DFT results

With DFT-LDA, we obtain for Mg₃AlCd₃ (#8) an average distance between Al and its 12 nearest neighbours of 2.999 angstrom and an average distance between Cd and its 12 nearest neighbours of 3.041 angstrom.